Simulation summary

phonons alone in PBEsol, with the spins held in order, at 300 K predicts that Fe<sub>2</sub>Pt<sub>3</sub>Al in P4/mmm, tetragonal has an intrinsic (phonon-limited) resistivity ρ at room temperature of 6.27 uOhm cm and an electronic mean free path ℓ (300 K, phonon scattering only) of 29.6 nm.
DFT-r2SCAN gives Y<sub>2</sub>AuAl in Amm2, orthorhombic an energy width of the hyperbolic regime of 0.07 eV, a chroma of 16, a L* of 79.2, a red–green coordinate a* of -5, a color coordinate b* of 15 and a plasma energy (minimum over polarisation directions) of 2.28 eV.
DFT-r2SCAN gives Sc3AlC4 in Immm a r2SCAN square-wire resistivity ρ (w = 8 nm, T = 300 K, any SOC correction included) of 40.9 uOhm cm, a τ<sub>Drude</sub> (300 K, r2SCAN, SOC-corrected where applicable) of 18.5 fs, a phonon-limited resistivity at 77 K from the Ziman formula (r2SCAN, including any spin-orbit correction) of 0.99 uOhm cm, a r2SCAN plasma frequency of 3.30 eV, a (1/ρ)(dρ/dT) of the phonon-limited resistivity at room temperature in r2SCAN with any SOC correction of 0.501 % per K and a resistivity anisotropy ρ<sub>max</sub>/ρ<sub>min</sub> (r2SCAN, with any spin-orbit correction) of 1.35.
DFT-r2SCAN predicts that Sr<sub>4</sub>ZrO<sub>6</sub> in R-3c, rhombohedral has a lattice thermal conductivity along the a axis at room temperature from the Boltzmann transport equation with r2SCAN of 2.27 W/mK, a BTE-calculated b-direction phonon thermal conductivity κ<sub>ph</sub> at room temperature in r2SCAN of 2.27 W/mK, a phonon thermal conductivity along the c axis at room temperature from r2SCAN Boltzmann transport calculations of 3.86 W/mK, a phonon mean free path at 50% cumulative lattice thermal conductivity at room temperature (BTE, r2SCAN) of 11.5 nm, a κ<sub>L</sub> (avg., isotopically pure, 300 K, r2SCAN-BTE) of 2.81 W/mK and a 4-phonon to total scattering rate ratio for heat-carrying modes (phonon BTE, r2SCAN, 300 K) of 10.9 %.
DFT-r2SCAN predicts that the (01-11) surface of TiNbAlC in P-3m1 has a surface formation energy of 2.35 J m⁻².
r2SCAN+rVV10 predicts that Ba<sub>3</sub>LaO<sub>4</sub> in R-3m, rhombohedral has a formation enthalpy of -2.92 eV per atom.
r2SCAN+rVV10 gives antiperovskite La3InN in Pm-3m a calculated density of 6.76 g/cm³, a ΔE vs. competing phases of -75 meV per atom, an E<sub>coh</sub> of 5.09 eV per atom and an electronic density of states at the Fermi level N(E<sub>F</sub>) of 0.44 per eV per atom. Experimentally, it has a density of 6.821 g/cm³ (cubic, calculated from X-ray lattice parameter).
DFT-r2SCAN predicts that Tm2Ir9B6 in P6/mmm has a calculated density of 15.25 g/cm³, a ΔE vs. competing phases of -40 meV per atom and an electronic density of states at the Fermi level N(E<sub>F</sub>) of 0.19 per eV per atom.
DFT-r2SCAN gives a (110) slab of zinc blende magnesium telluride a VBM depth below vacuum of 6.11 eV.
DFT-r2SCAN gives the (210) surface of Nb4CoSi in P4/mcc (no spin) a surface formation energy of 2.83 J m⁻².
r2SCAN+rVV10 predicts that Sb<sub>2</sub>TeSe<sub>2</sub> in R3m, rhombohedral has an incompressibility of 34 GPa.
DFT-r2SCAN predicts that a (112) slab of BaLa<sub>2</sub>ZnO<sub>5</sub> in I4/mcm, tetragonal has a surface formation energy of 0.98 J m⁻².